CCSD(T) with measured sublimation enthalpies gives the reaction RuH2(PF3)4(g) + 2 O2(g) → Ru(s) + 4 POF3(g) + H2(g) a reaction enthalpy at 298 K of -10.23 eV.

CCSD(T) with measured sublimation enthalpies predicts that the reaction 1/2 [RhCl(CO)2]2(g) → Rh(s) + 2 CO(g) + Cl(g) has a reaction enthalpy at 298 K of 3.08 eV.

ωB97M-V with measured sublimation enthalpies gives the reaction MoO2(acac)2(g) + 1/2 N2O(g) → Mo(s) + 7/2 CH3CHO(g) + 3 CO(g) + 1/2 N2(g) (acac: acetylacetonate) (remark: this method missed its lab check) a reaction enthalpy at 298 K of 2.20 eV.

CCSD(T) with measured sublimation enthalpies and rev-vdW-DF2's formation energy of the solid predicts that the reaction TiBr4(g) + 7/3 Al(CH3)3(g) + 7/2 H2(g) → TiAl(s) + 4/3 AlBr3(g) + 7 CH4(g) has a reaction enthalpy at 298 K of -4.73 eV.

ωB97M-V with measured sublimation enthalpies and rev-vdW-DF2's formation energy of the solid predicts that the reaction Ni(PF3)4(g) + 2 SiH2Cl2(g) → NiSi2(s) + 4 PF3(g) + 4 HCl(g) (remark: this method missed its lab check) has a reaction enthalpy at 298 K of 2.86 eV.

ωB97M(2) with measured sublimation enthalpies and rev-vdW-DF2's formation energy of the solid gives the reaction MoH2Cp2(g) + Si2Cl6(g) + 3 H2(g) → MoSi2(s) + 2 CpH(g) + 6 HCl(g) (remark: the same calculation in ωB97M-V missed its lab check) a reaction enthalpy at 298 K of 3.05 eV.

ωB97M(2) with measured sublimation enthalpies and rev-vdW-DF2's formation energy of the solid predicts that the reaction 2 Ru(Me-amd)2(CO)2(g) + 3 SiH4(g) → Ru2Si3(s) + 6 C2H4(g) + 4 HCN(g) + 4 CO(g) + 4 H2(g) + 4 NH3(g) (Me-amd: N,N'-dimethylacetamidinate) (remark: the same calculation in ωB97M-V missed its lab check) has a reaction enthalpy at 298 K of 5.08 eV.

ωB97M(2) with measured sublimation enthalpies gives the reaction Ir(MeCp)(chd)(g) + 9/2 CH3CH2OH(g) → Ir(s) + 9/2 CH3CHO(g) + 6 C2H4(g) (chd: 1,3-cyclohexadiene) (remark: the same calculation in ωB97M-V missed its lab check) a reaction enthalpy at 298 K of 5.19 eV.